Simulation summary

Q: What does PBEsol give for a (11-20) surface slab of In4P3Sb (t_film ≈ 11 Å, surface ∥ parent {110}_cubic, outermost Sb → As)?
A: The EA is 4.17 eV.

Q: What does TASK give for the (101) surface of Mg2GeSe4 (I-42m) (10.5 Å film)?
A: The EA is 3.78 eV.